In<sub>6</sub>Pd<sub>4</sub>IrLi<sub>5</sub> (F-43m)
functional: r²SCAN+rVV10
E<sub>form</sub>: -0.49 eV per atom